Crystal	Symmetry	Method	Mean interband ε″ (800–2500 nm)
Ti₈C₂N	C2/m	r2SCAN	33
BaGa₂Si₂	Pnma	r2SCAN	11
Ca3Au2Bi3	Cmcm	r2SCAN+rVV10	18
ErOsB₄	Pbam	r2SCAN	20
YCo₂SiC	Cmcm	r2SCAN	23
Mg₂ZrPd₉	P4/mmm	r2SCAN	25
Nb₅GaGe₂	I4/mcm	r2SCAN	40
Y₂SiAs	Cmcm	r2SCAN	14
La₃Au₂Sn₂	C2/m	r2SCAN	28
MgPd₂	C2/m	r2SCAN	29
IrIn5	I4/mcm	r2SCAN	31
V₆Si₅	Ibam	r2SCAN	38
La2Pd4ZnP3	P-4m2	r2SCAN	27
YRuRh2C	P4/mmm	r2SCAN	18
Ba₂Sr₂Pt	P4/mmm	r2SCAN	23
Ba₂SnSbO₆	Fm3̄m	r2SCAN	1.3
SrAuZn₂Si	I4mm	r2SCAN	9.3
TaW6Mo5	Immm	r2SCAN	31
Y₄PtSeS₂	P2/m	r2SCAN	22
T2 phase W₅SiB₂	-	r2SCAN	63
Mg₂Pd₃Ag₃	Pmmm	r2SCAN	34
Ba₂Au₃InSb₄	P4̄m2	r2SCAN+rVV10	17
Pd₄Ag₃Bi₂	P3̄m1	r2SCAN	30
Mg₄Pd₂Au₃	C2/m	r2SCAN	39
Ti₃MoPt	Cmcm	r2SCAN	49
CaPt2Au10	Fmmm	r2SCAN	33
BiThTe	P4/nmm	r2SCAN+rVV10	8.4
Ca2P	Fm-3m	r2SCAN+rVV10	0.35
Pt2NiSi	Fmmm	r2SCAN	40
Sr₂Sn₃Bi₃	P6̄2m	r2SCAN+rVV10	16
MnRuGe	P6̄2m	r2SCAN	15
Ba₄Al₃Ge₅	P6̄m2	r2SCAN	13